Calculated properties

* zincite (zinc oxide), pair made of a Zn monovacancy and a F substitutional on O, total magnetic moment 1 μB for q = 0 and 0 μB for q = -1: r²SCAN + one-dimensional multiphonon theory with HSE06 coupling (remark: near or past the s-wave limit, so it only shows fast capture; such values missed their lab check badly, and real capture can be far faster) σp (direct multiphonon, 300 K, q = -1) 2.1e-13 cm²
* OH-terminated amorphous SiO2 (4.1 OH nm⁻²), Zr atom (in C6H16N2Zr; bonded to 2 N, and to 2 O of the surface) of the adsorbed product of the step O-H* + O-Zr(NEtMe)3* → (O)2Zr(NEtMe)2* + HNEtMe (earlier: Zr(NEtMe)4 binds at O-H and loses NEtMe as HNEtMe), θ = 0.69 nm⁻²: r²SCAN on r²SCAN+rVV10 geometries (remark: one small patch, and a learned potential made the glass; the surface is metastable, as it has a lower form; the product may have lower forms) Zr Bader charge (ground state) 2.44 e, Bader charge of Zr with the core hole (hole charge included) 2.40 e, screening electrons gained by the adsorbate with the core hole (Bader count, which overstates charge transfer) 0.30
* clean GaN(10-10), ordered monolayer of the amine C6H7N (R-NH2 → RNH2*, R = phenyl), 2-molecule cell, 2.43 molecules/nm²: optB88-vdW on rev-vdW-DF2 geometries (remark: not checked against measurements; protons moved, so the layer isn't quite the equation's product) monolayer formation energy per molecule from the uncoated substrate and the vapor (negative values favorable) -2.68 eV
* amorphous gallium-zinc oxide (1:5 Ga:Zn), O atom (bonded to 1 Ga and 2 Zn at 1.85 to 1.93 Å), sample 4, generated by quenching, no defect introduced: r²SCAN with semicore states (remark: such values missed their lab check; a learned potential made the glass) C_Q (e²qQ/h) of ¹⁷O 4.31 MHz
* antimonselite (antimony selenide), Gd substitutional on Sb, Wyckoff position 4c, coordinated by 6 Se at an average distance of 2.95 Å: r²SCAN+rVV10 with HSE06 band edges (remark: a charge may not be stable) upper limit of the stable charge-state range 2 e
* V_O near the a-SiO2/β-Ga2O3(-201) interface, 1.7 Å into the β-Ga2O3 from interface 1, at a site bonded to 3 Ga, Fermi level at the VBM of β-Ga2O3, against O2 molecules: HSE (remark: one site in one model; not checked against measurements) formation energy of the defect with charge q = +1 1.13 eV, formation energy of the defect with charge q = 0 3.97 eV
* beta-gallium oxide [C2/m, no. 12], Mn substitutional on Ga, charge -1, spin 5/2, on the Ga site with 6 O at a mean 2.00 Å, about Cs symmetry, nucleus: Ga with 4 O at 1.80 to 1.87 Å, 3.27 Å from the atom with the most spin, mean of 2 alike: DD-PBE0 on HSE06 geometries (remark: the isotropic part lacks core polarization) Fermi contact term for ⁶⁹Ga 5.56 MHz, b(⁶⁹Ga) (axial hf term, A∥ = a + 2b) 0.47 MHz
* antiferrodistortive strontium titanate, Ni substitutional on Ti, total magnetic moment 1 μB for q = -1 and 2 μB for q = -2: DD-r²SCAN (remark: one charge is never the lowest (negative U); depends on the cell's size; may include a distortion of the host itself) (−1/−2) thermodynamic transition level above the valence band edge 0.99 eV, (−1/−2) thermodynamic transition level below the conduction band edge 2.76 eV
* structurally rearranged model of a-Si3N4 with F and NH species, recoil ejection of Si from the surface, PKA: Si with 4 Si–N bonds to the surface, depth from topmost atom: 1.73 Å, E_PKA = 18.44 eV, direction: outward normal, cell: 1.16 nm², temperature: 0 K, one trajectory: r²SCAN molecular dynamics (remark: a learned potential made the glass) force on silicon directed back towards the surface at 51.32 fs 2.59 eV/Å, force on silicon directed back towards the surface at 67.82 fs 1.44 eV/Å, force on silicon directed back towards the surface at 90.32 fs 0.47 eV/Å
* gaseous ZnMe(vinyl), name: methyl(vinyl)zinc: G0W0@ωB97X-D3(BJ)//ωB97X-D3(BJ) (remark: not checked against measurements) ionization energy of occupied level 2, counted from the highest, degenerate levels grouped 10.0 eV, ionization energy of occupied level 3, counted from the highest, degenerate levels grouped 11.3 eV, ionization energy of occupied level 4, counted from the highest, degenerate levels grouped 13.5 eV, ionization energy of occupied level 5, counted from the highest, degenerate levels grouped 13.7 eV, ionization energy of occupied level 6, counted from the highest, degenerate levels grouped 15.2 eV, ionization energy of occupied level 7, counted from the highest, degenerate levels grouped 16.7 eV
* AlMo3 [Pm-3n, no. 223], Mg diffusion via vacancies, replacing molybdenum, with a molybdenum-site vacancy as its partner: r²SCAN net Bader charge of the Mg atom in the transition state 1.54 e, local magnetic moment on Mg in the transition state 0 μB, V_rel (saddle point) 2.5 Å^3, shortest Mg-Mo interatomic distance at the saddle point 2.59 Å, shortest Mg-Al interatomic distance at the saddle point 2.69 Å
* Ge–Ge bond-breaking reaction between water and Ge(GeH3)2(OH)-GeH3 (a cluster representing germanium) under aqueous conditions with NH3 as the assisting species, 3 additional explicit water molecules, 1 M etchant, associative mechanism: LC-ωPBE-D3(BJ)/SMD//B3LYP-D4 (remark: this method missed its lab check) ΔG of the reactant complex vs. separated reactants (25 °C) 14.6 kJ mol⁻¹, Gibbs free energy at 25 °C of adduct intermediate Int1 referenced to the infinitely separated reactants 64.0 kJ mol⁻¹, Gibbs free energy ΔG at 25 °C of the second transition state, in which the Ge–Ge bond breaks, referenced to infinitely separated reactants 113.7 kJ mol⁻¹, relative free energy of the bond-cleaved second intermediate bearing a new group on its center (25 °C, sum of isolated reactants set to zero) 106.2 kJ mol⁻¹, ΔG‡ for H transfer via TS3 measured from the separated reactants at 25 °C 119.8 kJ mol⁻¹, relative Gibbs energy of the post-reaction complex (25 °C, separated reactants as zero) 17.3 kJ mol⁻¹